Compound & Method & Remark & Result \\
\hline
Fm-3m CaF2(111) on R-3m YOF(0001) & r2SCAN+rVV10 & - & W_sep 1.23 J/m2; closest atomic contact across the interface 2.31 Å; interface dipole potential -0.530 eV \\
BL BaPSe3 & r2SCAN+rVV10 & this method failed a lab check: work of separation & work of separation W_sep 0.332 J/m2 \\
Ccce AuSn4(010) on Fm-3m SrS(100) & r2SCAN+rVV10 & this method failed a lab check: work of separation & W_sep 0.513 J/m2 \\
Cmce Bi2TeO6(110) on I-4 InPS4(100) & r2SCAN+rVV10 & - & W_sep 0.661 J/m2; closest atomic contact across the interface 1.58 Å; interface dipole potential 0.462 eV \\
MgS (100) grown on GeAsSe (001) & r2SCAN+rVV10 & - & W_sep 0.422 J/m2; closest atomic contact across the interface 2.95 Å; interface dipole potential 0.225 eV \\
R-3m RbHoO2(10-14) on Pnma CsPbBr3(010) & r2SCAN+rVV10 & - & W_sep 0.643 J/m2; closest atomic contact across the interface 2.23 Å; interface dipole potential -1.84 eV \\
SnO2 (100) grown on Ca3WO6 (10-1) & r2SCAN+rVV10 & - & W_sep 2.42 J/m2; closest atomic contact across the interface 1.99 Å; interface dipole potential 2.43 eV \\
Ti3AlN (100) grown on MgO (100), coincidence cell 2 & r2SCAN+rVV10 & this method failed a lab check: work of separation & W_sep 0.711 J/m2 \\
ZnSe (111)B grown on trigonal La2O3 (0001), coincidence cell 2 & r2SCAN+rVV10 & - & W_sep 0.998 J/m2; closest atomic contact across the interface 1.86 Å; interface dipole potential 0.460 eV \\
SrF2 (111) grown on PbS (100), coincidence cell 2 & r2SCAN+rVV10 & - & W_sep 0.330 J/m2; closest atomic contact across the interface 2.76 Å; interface dipole potential -0.167 eV \\
Cu (100) grown on NaBr (100) & r2SCAN+rVV10 & this method failed a lab check: work of separation & W_sep 0.470 J/m2 \\
LaOBr (001) grown on InSe (0001) [P63/mmc] & r2SCAN+rVV10 & - & W_sep 0.182 J/m2; closest atomic contact across the interface 3.57 Å; interface dipole potential -0.0103 eV \\
cubic CdSe (110) grown on MoSe2 (0001), coincidence cell 2 & r2SCAN+rVV10 & - & W_sep 0.232 J/m2; closest atomic contact across the interface 3.34 Å; interface dipole potential 0.0748 eV \\
I-42d CuGaS2(110) on F-43m GaP(110) & r2SCAN+rVV10 & - & W_sep 1.65 J/m2; closest atomic contact across the interface 2.23 Å; interface dipole potential 0.106 eV \\
Cr(110) on ZrO2(001) (baddeleyite structure) & r2SCAN+rVV10 & this method failed a lab check: a work of adhesion's change between two substrates & W_sep 2.18 J/m2; adhesion work (no more than twice the surface energy of the metal) 2.18 J/m2; equilibrium contact angle 108 deg \\
MgI2 (0001) grown on SnF3 (111) & r2SCAN+rVV10 & - & W_sep 0.136 J/m2; closest atomic contact across the interface 3.35 Å; interface dipole potential -0.231 eV \\